When CrPdAl2 [P4/mmm] is calculated with r2SCAN, the colour parameter L* is 73, the a* is 1, the yellowness (b*) is -2 and the C*ab is 2.